Calculated properties

harmonic transition-state theory on r2SCAN+rVV10//rev-vdW-DF2 gives the reaction Mo(N(CH3)2)4* → Mo(CH3NCH2)(N(CH3)2)3* + H* on Si-terminated tetragonal MoSi2(112) precovered with 4.8 CH3 per nm² (1.65 nm² cell) (remark: the same calculation in rev-vdW-DF2 missed its lab check on clean surfaces' barriers; the barrier may be too high, as the path starts above the reactants' lowest state; may be too fast, as any rise to the separated fragments isn't counted) a log10 of the forward rate coefficient in s⁻¹ at 200 °C of -8.6, a log10 of the forward rate coefficient in s⁻¹ at 300 °C of -5.2, a log10 of the forward rate coefficient in s⁻¹ at 400 °C of -2.7 and a log10 of the reactive sticking probability at 300 °C, assuming no blocking by the layer of -17.1.
harmonic transition-state theory on r2SCAN+rVV10//rev-vdW-DF2 predicts that the loss of one H atom from adsorbed CH3OH to the Mo(110) surface, leaving CH2OH* and H*, at a CO precoverage of 12.5 per nm² (1.12 nm² cell) (remark: the same calculation in rev-vdW-DF2 missed its lab check on clean surfaces' barriers) has a log10 of the forward rate coefficient in s⁻¹ at 200 °C of 2.5, a log10 of the forward rate coefficient in s⁻¹ at 300 °C of 4.1, a log10 of the forward rate coefficient in s⁻¹ at 400 °C of 5.3, a log10 of the reverse rate constant in s⁻¹ at 300 °C, per site at unit coverages of 4.6 and a log10 of the reactive sticking probability at 300 °C, assuming no blocking by the layer of -5.6.